First-principles data

Pb2Si5O12 (No. 82)
functional: DFT-r2SCAN
D_calc: 4.07 g/cm³
energy relative to competing phases: 97 meV atom⁻¹
cohesive energy of the solid: 5.90 eV/atom

LaP3O9 (P21/c)
functional: DFT-r2SCAN
remark: without LO-TO splitting
ω_max(Γ): 1347 cm^-1

NiTiK2H6 (No. 123)
functional: r2SCAN+rVV10
D_calc: 2.82 g/cm³
energy relative to competing phases: 232 meV atom⁻¹
cohesive energy of the solid: 2.71 eV/atom
density of states at the Fermi energy: 0.17 per eV per atom

SrTe3 (No. 63)
functional: r2SCAN+rVV10, from the optical spectrum
Drude plasma energy ħω_p: 5.89 eV

AuRb (No. 2)
functional: DFT-HSE06
calculated E_gap: 0.00 eV

Hg3BO3F (No. 160)
functional: r2SCAN+rVV10
net magnetic moment μ: 0.00 μB/atom

Ca2SrBaTe4 (No. 194)
functional: r2SCAN+rVV10
electron band mass: 0.48 m_e

Hf3SrRa2O9 (No. 69), start: r²SCAN
functional: G₀W₀@r2SCAN
minimum direct band gap Eg (G0W0 on r2SCAN): 5.83 eV
Eg,dir − Eg (G0W0 on r2SCAN): 0.00 eV

LuLiF4 (No. 88)
functional: DFT-r2SCAN
D_calc: 6.24 g/cm³
energy relative to competing phases: -23 meV atom⁻¹
cohesive energy of the solid: 5.58 eV/atom
measured: density = 6.186 g/cm³ (scheelite, 300 K)

rh-In2O3
functional: r2SCAN with independent particles and G0W0's gap, at long wavelengths
independent-particle birefringence Δn in the long-wavelength limit: 0.044
n(0) (IPA): 1.99
measured: In2O3 (Ia-3): refractive index = 1.95 (at 1250 nm)

fluorite-type LaH2 (Fm-3m)
functional: phonons alone in r2SCAN, at 300 K
electronic mean free path ℓ at T = 300 K calculated with r²SCAN: 8.3 nm

OsGdH8 (No. 107)
functional: DFT-r2SCAN
volume per atom: 8.3 Å3/atom

Bi5CsS8 (No. 12)
functional: r2SCAN+rVV10
ε(0): 52.0

AuRbI3 (No. 12)
functional: r2SCAN+rVV10
D_calc: 5.54 g/cm³
energy relative to competing phases: -10 meV atom⁻¹
cohesive energy of the solid: 2.55 eV/atom

Hg4Mg3Ca (No. 229)
functional: DFT-PBEsol
smallest principal value of the phonon-limited resistivity tensor at 300 K: 12.76 μΩ cm
maximum-to-minimum directional resistivity ratio: 1.00
line resistivity at 8 nm linewidth and 300 K (square cross-section): 20.9 μΩ cm

ZrAu3 (Pmmn)
functional: DFT-r2SCAN
ΔEf: -0.55 eV/atom